DFT results

crystal	system	functional	remark	result
MgZnO2:Sb (Pmc2₁, No. 26) with Sb substituting for 3.12% of the Zn (6.6×10²⁰ cm⁻³)	ordered alloy host, neutral dopants in a periodic supercell, lattice fixed at undoped r2SCAN values, Cs site, without spin-orbit coupling	DFT-r2SCAN	not checked against measurements; another form is close in energy, and other methods may prefer it	shift on doping of the lowest level into which the conduction band edge splits -1.565 eV; spectral weight of the lowest level into which the conduction band edge splits 19 %; shift on doping of the second-lowest level into which the conduction band edge splits 0.225 eV; spectral weight of the second-lowest level into which the conduction band edge splits 80 %
MgZnO2:Ge (space group Pmc2₁) with Ge substituting 12.5% of Mg, [Ge_Mg] = 2.6×10²¹ cm⁻³	ordered alloy, neutral dopants in a periodic supercell, undoped r2SCAN lattice parameters, without SOC	DFT-r2SCAN	not checked against measurements; the host is distorted throughout the cell; the conduction band edge is ill-defined	shift on doping of the lowest level into which the conduction band edge splits -1.720 eV; spectral weight of the lowest level into which the conduction band edge splits 35 %; shift on doping of the second-lowest level into which the conduction band edge splits 0.836 eV; spectral weight of the second-lowest level into which the conduction band edge splits 58 %
Sb-substituted 2H-MoS2 (P63/mmc, 6.25% of the S sublattice, 2.3×10²¹ dopants/cm³)	non-SOC calculation, bulk layered phase, ordered array of charge-neutral dopants, undoped lattice constants from r2SCAN+rVV10	r2SCAN on r2SCAN+rVV10 geometries	not checked against measurements; its carriers are neither clearly free nor bound	shift on doping of the lowest level into which the conduction band edge splits (minority spin) -0.016 eV; spectral weight of the lowest level into which the conduction band edge splits (minority spin) 58 %; shift on doping of the second-lowest level into which the conduction band edge splits (minority spin) 0.034 eV; spectral weight of the second-lowest level into which the conduction band edge splits (minority spin) 16 %; shift on doping of the third-lowest level into which the conduction band edge splits (minority spin) 0.132 eV; spectral weight of the third-lowest level into which the conduction band edge splits (minority spin) 17 %
boron-doped InP (F-43m) with a dopant concentration of 3.1×10²⁰ atoms/cm³ (1.56% of the indium replaced)	non-SOC calculation, ordered array of charge-neutral dopants, undoped r2SCAN+rVV10 cell parameters	DFT-r2SCAN	not checked against measurements	shift on doping of the lowest level into which the conduction band edge splits -0.092 eV; spectral weight of the lowest level into which the conduction band edge splits 91 %; shift on doping of the second-lowest level into which the conduction band edge splits 0.551 eV; spectral weight of the second-lowest level into which the conduction band edge splits 7 %
Br-substituted 2H-MoTe2 (P63/mmc, 6.25% of the Te sublattice, 1.6×10²¹ dopants/cm³)	no SOC, bulk layered, periodic neutral dopants at the undoped r2SCAN+rVV10 lattice constants, m site	LAK on r2SCAN+rVV10 geometries	not checked against measurements; another form is close in energy, and other methods may prefer it; the conduction band edge is ill-defined	shift on doping of the lowest level into which the conduction band edge splits (minority spin) -0.028 eV; spectral weight of the lowest level into which the conduction band edge splits (minority spin) 31 %; shift on doping of the second-lowest level into which the conduction band edge splits (minority spin) 0.099 eV; spectral weight of the second-lowest level into which the conduction band edge splits (minority spin) 50 %
P63mc AlN containing 1.3×10²¹ cm⁻³ of Se_N substitutional defects (2.78% of N sites)	supercell with periodic neutral dopants, lattice constants from r2SCAN for the undoped host, m site, no spin-orbit	HSE06 on r2SCAN geometries	not checked against measurements	shift on doping of the lowest level into which the conduction band edge splits (majority spin) -1.616 eV; spectral weight of the lowest level into which the conduction band edge splits (majority spin) 14 %; shift on doping of the second-lowest level into which the conduction band edge splits (majority spin) 0.059 eV; spectral weight of the second-lowest level into which the conduction band edge splits (majority spin) 74 %
heavily doped InGaZnO4 (R3m) in which 3.1×10²¹ antimony atoms per cm³ replace 25% of the zinc atoms	crystal with separate Ga and Zn layers, periodic neutral impurities, cell held at the host r2SCAN lattice, point group 1 at the dopant, SOC neglected	DFT-r2SCAN	not checked against measurements; the host is distorted throughout the cell; another form is close in energy, and other methods may prefer it	shift on doping of the lowest level into which the conduction band edge splits -1.492 eV; spectral weight of the lowest level into which the conduction band edge splits 35 %; shift on doping of the second-lowest level into which the conduction band edge splits 0.769 eV; spectral weight of the second-lowest level into which the conduction band edge splits 56 %